Simulation summary

formula & space group & system & functional & remark & mean phonon-defect scattering rate τ⁻¹ at 0.5 THz from the mass perturbation V$_{M}$ alone [ns⁻¹] & mean phonon-defect scattering rate τ⁻¹ at 1 THz from the mass perturbation V$_{M}$ alone [ns⁻¹] & mean phonon-defect scattering rate τ⁻¹ at 1.5 THz from the mass perturbation V$_{M}$ alone [ns⁻¹] & mean phonon-defect scattering rate τ⁻¹ at 2 THz from the mass perturbation V$_{M}$ alone [ns⁻¹] & mean phonon-defect scattering rate τ⁻¹ at 3 THz from the mass perturbation V$_{M}$ alone [ns⁻¹] \\
\hline
AlSb & F-43m & P on Al's site, neutral, 1e20 defects/cm³ & PBEsol (partly with r²SCAN force constants) + T-matrix and Boltzmann transport & the same calculation in r2SCAN missed its lab check; from a small supercell, whose images affect the defect strongly & 9.1e-05 & 0.0021 & 0.032 & 0.11 & 0.038 \\